Calculated properties

Calculations on tetragonal Zn2HgBeTe4 (I-4, tetragonal) with PBEsol yield an incompressibility of 50 GPa. With EAM (force field), we obtain for face-centered cubic platinum (ε_biax = +1% in the (110) plane, all other strains zero) a total energy per atom referenced to zero strain of 5.485 meV per atom and a mean biaxial stress (tension positive) of 5.636 GPa. With r2SCAN, we obtain for rhombohedral Sb2GaP3 (R3, rhombohedral) a cell volume per atom of 25.4 Å³ per atom. Calculations on tetragonal Al2Ru4WTi (P4/mmm, tetragonal) with optB88-vdW yield an E_form of -0.65 eV atom⁻¹.